Ga1 S2 Se1 Ti2 [C2] | PBEsol | lattice constant a: 7.487 Å | lattice constant b: 5.930 Å | lattice constant c: 4.644 Å | density: 5.263 g/cm³ | mean distance to the nearest neighbour: 2.469 Å | β of the conventional cell: 109.2 °
(110) Heusler LiPd<sub>2</sub>Ge surface, slab thickness = 10.6 Å | PBEsol | density of states within about 0.2 eV of the Fermi level: 0.442 states/eV per atom